- zinc-blende InSb (space group F-43m), Rh substituting for In, 1 in 16: SOGGA11 (remark: doubtful) ΔE_sub 0.6 eV
- Y4IrTe3 (space group Cmmm), Lu substituting for Y (next to 2 Ir and 4 Te), 1 in 16: r2SCAN+SOC (remark: doubtful: it includes the strain energy of another functional's geometry) ΔE_sub 0.3 eV
- K₄Au₇Ge₂ (space group R3̄m), Al(Ge), 1 in 4: GGA-PBEsol ΔE_sub 0.0 eV
- LaAg₈Cu₄ (space group C2/m), Au(Ag) (14-fold site), 1 in 16: vdW-DF-C09 (remark: doubtful: it includes the strain energy of another functional's geometry) ΔE_sub -0.4 eV
- CaMg5Ga2 (space group Immm), Ge substituting for Ga, 1 in 6: GGA-PBEsol ΔE_sub -0.3 eV
- La₂Rh₄GaSn₃ (space group C222), As(Sn) (4-fold site), 1 in 9: HSE (remark: doubtful: it includes the strain energy of another functional's geometry) ΔE_sub -1.0 eV
- PdTe₅ (space group P2/m), Pb(Pd), 1 in 4: GGA-PBEsol ΔE_sub 1.1 eV
- Ba₃NiO₄ (space group R3̄c), Zn(Ni), 1 in 4: r²SCAN ΔE_sub -1.1 eV
- ordered PbZr₀.₅Ti₀.₅O₃ (space group R3m), In(Pb) (site 2 of 2), 1 in 8: r²SCAN ΔE_sub 1.1 eV
- MgPd₇Te₂ (space group Fmmm), S(Te), 1 in 6: SevenNet-0 (machine-learned potential) ΔE_sub 0.4 eV
- BaRu₂AsP (space group I4mm), Pb(As), 1 in 5: r²SCAN ΔE_sub 2.2 eV
- La₂AsSe (space group I4₁/amd), Sn(As), 1 in 8: r2SCAN+SOC (remark: doubtful: it includes the strain energy of another functional's geometry) ΔE_sub 2.0 eV
- KB₆ (space group Pm3̄m), S(B), 1 in 24: PET-OMat-S (machine-learned potential) ΔE_sub -1.1 eV
- ScOCl, Br substituting for Cl in a sheet, 1 in 8: PET-OMat-S+D3(BJ) (machine-learned potential) ΔE_sub 0.5 eV
- Nb₈Fe₂PdSb₄ (space group C2), Hf(Nb), 1 in 16: HSE ΔE_sub -0.3 eV
- Zr5RuSb3 (space group P63/mcm), Si substituting for Sb, 1 in 12: BEEF-vdW (remark: doubtful: it includes the strain energy of another functional's geometry) ΔE_sub -0.3 eV